DFT results

gas-phase reaction Sn(iPr)(NMe2)3 → SnH(iPr)(NMe2)2 + MeN=CH2
functional: transition-state theory on PBE0-D3(BJ)
remark: not checked against measurements
log10 of the first-order rate coefficient at the high-pressure limit, in s⁻¹, at 200 °C: -12.5
log10 of the first-order rate coefficient at the high-pressure limit, in s⁻¹, at 300 °C: -7.9
log10 of the first-order rate coefficient at the high-pressure limit, in s⁻¹, at 400 °C: -4.7

the gas-phase reaction Si(NHEt)(NMe2)3 → SiH(NMe2)3 + HN=CHMe
functional: transition-state theory on r2SCAN-D4//PBE0-D3(BJ)
remark: not checked against measurements
log10 of the first-order rate coefficient at the high-pressure limit, in s⁻¹, at 200 °C: -20.5
log10 of the first-order rate coefficient at the high-pressure limit, in s⁻¹, at 300 °C: -14.6
log10 of the first-order rate coefficient at the high-pressure limit, in s⁻¹, at 400 °C: -10.5

the gas-phase reaction Sc(nPr)3 → ScH(nPr)2 + propene
functional: transition-state theory on PBE0-D3(BJ)
remark: not checked against measurements; the saddle lies below the separated products
log10 of the first-order rate coefficient at the high-pressure limit, in s⁻¹, at 200 °C: 4.8
log10 of the first-order rate coefficient at the high-pressure limit, in s⁻¹, at 300 °C: 6.3
log10 of the first-order rate coefficient at the high-pressure limit, in s⁻¹, at 400 °C: 7.4

gas-phase reaction Ti(OEt)4 → Ti(OH)(OEt)3 + C2H4
functional: transition-state theory on r2SCAN-D4//PBE0-D3(BJ)
remark: not checked against measurements
log10 of the first-order rate coefficient at the high-pressure limit, in s⁻¹, at 200 °C: -14.1
log10 of the first-order rate coefficient at the high-pressure limit, in s⁻¹, at 300 °C: -9.3
log10 of the first-order rate coefficient at the high-pressure limit, in s⁻¹, at 400 °C: -5.9

the gas-phase reaction SnH3(NEt2) → SnH2 + HNEt2
functional: transition-state theory on r2SCAN-D4//PBE0-D3(BJ)
remark: not checked against measurements
log10 of the first-order rate coefficient at the high-pressure limit, in s⁻¹, at 200 °C: -4.8
log10 of the first-order rate coefficient at the high-pressure limit, in s⁻¹, at 300 °C: -1.7
log10 of the first-order rate coefficient at the high-pressure limit, in s⁻¹, at 400 °C: 0.6

gas-phase reaction AlMe2(NHtBu) → AlMe2(NH2) + Me2C=CH2
functional: transition-state theory on PBE0-D3(BJ)
remark: not checked against measurements
log10 of the first-order rate coefficient at the high-pressure limit, in s⁻¹, at 200 °C: -18.6
log10 of the first-order rate coefficient at the high-pressure limit, in s⁻¹, at 300 °C: -13.0
log10 of the first-order rate coefficient at the high-pressure limit, in s⁻¹, at 400 °C: -9.0

gas-phase reaction SiH3F → SiH2 + HF
functional: transition-state theory on CCSD(T)//PBE0-D3(BJ)
remark: not checked against measurements
log10 of the first-order rate coefficient at the high-pressure limit, in s⁻¹, at 200 °C: -27.3
log10 of the first-order rate coefficient at the high-pressure limit, in s⁻¹, at 300 °C: -20.0
log10 of the first-order rate coefficient at the high-pressure limit, in s⁻¹, at 400 °C: -14.9

the gas-phase reaction InEt → InH + C2H4
functional: transition-state theory on PBE0-D3(BJ)
remark: not checked against measurements; the saddle lies below the separated products
log10 of the first-order rate coefficient at the high-pressure limit, in s⁻¹, at 200 °C: 1.5
log10 of the first-order rate coefficient at the high-pressure limit, in s⁻¹, at 300 °C: 3.5
log10 of the first-order rate coefficient at the high-pressure limit, in s⁻¹, at 400 °C: 4.9

gas-phase reaction Zn(NEt2)2 → ZnH(NEt2) + EtN=CHMe
functional: transition-state theory on r2SCAN-D4//PBE0-D3(BJ)
remark: not checked against measurements
log10 of the first-order rate coefficient at the high-pressure limit, in s⁻¹, at 200 °C: -5.1
log10 of the first-order rate coefficient at the high-pressure limit, in s⁻¹, at 300 °C: -1.8
log10 of the first-order rate coefficient at the high-pressure limit, in s⁻¹, at 400 °C: 0.5

gas-phase reaction Zr(nBu)(NMe2)3 → ZrH(NMe2)3 + C4H8, C4H8: 1-butene
functional: transition-state theory on PBE0-D3(BJ)
remark: not checked against measurements
log10 of the first-order rate coefficient at the high-pressure limit, in s⁻¹, at 200 °C: -1.6
log10 of the first-order rate coefficient at the high-pressure limit, in s⁻¹, at 300 °C: 1.0
log10 of the first-order rate coefficient at the high-pressure limit, in s⁻¹, at 400 °C: 2.7

gas-phase reaction Ge(OEt)2 → Ge(OH)(OEt) + C2H4
functional: transition-state theory on PBE0-D3(BJ)
remark: not checked against measurements
log10 of the first-order rate coefficient at the high-pressure limit, in s⁻¹, at 200 °C: -15.5
log10 of the first-order rate coefficient at the high-pressure limit, in s⁻¹, at 300 °C: -10.4
log10 of the first-order rate coefficient at the high-pressure limit, in s⁻¹, at 400 °C: -6.8

gas-phase reaction W(NMe2)6 → WH(NMe2)5 + MeN=CH2
functional: transition-state theory on r2SCAN-D4//PBE0-D3(BJ)
remark: not checked against measurements
log10 of the first-order rate coefficient at the high-pressure limit, in s⁻¹, at 200 °C: -12.4
log10 of the first-order rate coefficient at the high-pressure limit, in s⁻¹, at 300 °C: -7.7
log10 of the first-order rate coefficient at the high-pressure limit, in s⁻¹, at 400 °C: -4.5

gas-phase reaction AlMe2(vinyl) → AlHMe2 + C2H2
functional: transition-state theory on CCSD(T)//PBE0-D3(BJ)
remark: not checked against measurements
log10 of the first-order rate coefficient at the high-pressure limit, in s⁻¹, at 200 °C: -9.1
log10 of the first-order rate coefficient at the high-pressure limit, in s⁻¹, at 300 °C: -5.2
log10 of the first-order rate coefficient at the high-pressure limit, in s⁻¹, at 400 °C: -2.4

the gas-phase reaction Si(NMe2)3(NEt2) → Si(NHEt)(NMe2)3 + C2H4
functional: transition-state theory on r2SCAN-D4//PBE0-D3(BJ)
remark: not checked against measurements
log10 of the first-order rate coefficient at the high-pressure limit, in s⁻¹, at 200 °C: -17.8
log10 of the first-order rate coefficient at the high-pressure limit, in s⁻¹, at 300 °C: -12.4
log10 of the first-order rate coefficient at the high-pressure limit, in s⁻¹, at 400 °C: -8.5

gas-phase reaction Zr(OMe)3(OiPr) → Zr(OH)(OMe)3 + propene
functional: transition-state theory on ωB97M-V//PBE0-D3(BJ)
remark: not checked against measurements
log10 of the first-order rate coefficient at the high-pressure limit, in s⁻¹, at 200 °C: -16.3
log10 of the first-order rate coefficient at the high-pressure limit, in s⁻¹, at 300 °C: -11.1
log10 of the first-order rate coefficient at the high-pressure limit, in s⁻¹, at 400 °C: -7.3

gas-phase reaction BiH2(iBu) → BiH + isobutane
functional: transition-state theory on CCSD(T)//PBE0-D3(BJ)
remark: not checked against measurements; the products need a change of spin
log10 of the first-order rate coefficient at the high-pressure limit, in s⁻¹, at 200 °C: -2.7
log10 of the first-order rate coefficient at the high-pressure limit, in s⁻¹, at 300 °C: 0.1
log10 of the first-order rate coefficient at the high-pressure limit, in s⁻¹, at 400 °C: 2.1